compound; space group; system; functional; remark; result
4H-silicon carbide; -; Rh atom occupying a C lattice site, 4H polytype, C k site, charge state -1, Rh relaxed off-site, free-carrier scattering neglected, directionally averaged; HSE06 (partly with r²SCAN force constants) + T-matrix and Boltzmann transport; "the same calculation in r2SCAN missed its lab check on dopants that give free carriers; the defect's scattering is probably a little low; rough, as it's largely extrapolated to long waves; from a small supercell, whose images affect the defect strongly"; κL at 300 K with 1 × 10²¹ defects/cm³ 50.9 W/m-K
indium gallium zinc oxide; R3m, #160; Ag atom occupying a Zn lattice site, ordered approximant, 1e20 defects/cc, each with charge +1, excl. free-carrier scattering, directional avg.; r²SCAN + T-matrix and Boltzmann transport; "this method missed its lab check on dopants that give free carriers; the defect's scattering is probably a little low; the real, disordered material conducts heat much less well"; "kL (T = 300 K, boundary scattering length 20 nm) 4.85 W/m-K; kL (T = 300 K, boundary scattering length 100 nm) 7.86 W/m-K; kL (T = 300 K, boundary scattering length 1000 nm) 12.6 W/m-K"